* BaGa₃In [I4mm, no. 107], with the lattice vectors of BaGa₃Al: PET-OMAD-S (machine-learned potential) lowest ω_opt(Γ) (< 0 if imaginary) 18.16 cm^-1
* InBi [P4/nmm, no. 129], sheared by +0.75% between the [100] and [001] axes: r2SCAN (remark: doubtful: it relaxed to a cell whose proportions differ from the given one's by over 8%) lowest ω_opt(Γ) (< 0 if imaginary) 40.98 cm^-1
* Pt2Mo-type VNi₂, under biaxial strain of +0.8% in the (010) plane: MACE-MPA-0 (machine-learned potential) lowest ω_opt(Γ) (< 0 if imaginary) 146.4 cm^-1
* LuScCu2O4 [P-3m1]: MACE-MPA-0+D3(BJ) (machine-learned potential) lowest ω_opt(Γ) (< 0 if imaginary) 26.48 cm^-1
* ordered BeZn₀.₅Cd₀.₅Te₂ [Pm, no. 6]: MACE-MPA-0 (machine-learned potential) lowest ω_opt(Γ) (< 0 if imaginary) 39.53 cm^-1
* SrBiAsO6 [P312]: r2SCAN lowest ω_opt(Γ) (< 0 if imaginary) 110.6 cm^-1, average high-frequency dielectric constant 3.820, long-wavelength index of refraction (isotropic average) 1.954, signed birefringence (n_ε − n_ω) -0.320
* Y3IrPd2Al3 [P-62m]: PET-OMat-S (machine-learned potential) lowest ω_opt(Γ) (< 0 if imaginary) 86.66 cm^-1
* Sr₂CuO₃ [Immm, no. 71], under biaxial strain of +2% in the (010) plane, other dimensions fixed: PBEsol lowest ω_opt(Γ) (< 0 if imaginary) 111.8 cm^-1
* Mo2MnVPt4 [Cmmm]: PBEsol lowest ω_opt(Γ) (< 0 if imaginary) 80.37 cm^-1
* ZnZrF₆ [R3̄, no. 148]: r2SCAN+D3(BJ) lowest ω_opt(Γ) (< 0 if imaginary) 111.1 cm^-1, average high-frequency dielectric constant 2.303, long-wavelength index of refraction (isotropic average) 1.518, signed birefringence (n_ε − n_ω) 0.015
* Ra2AuInO4 [P4/mmm], +1.5% biaxial strain in the (110) plane: PET-MAD-S 1.6 (machine-learned potential) lowest ω_opt(Γ) (< 0 if imaginary) 36.42 cm^-1
* Ca₂PtAuP₂ [P6̄m2, no. 187], under biaxial strain of +1.5% in the (001) plane: HSE06 lowest ω_opt(Γ) (< 0 if imaginary) 50.24 cm^-1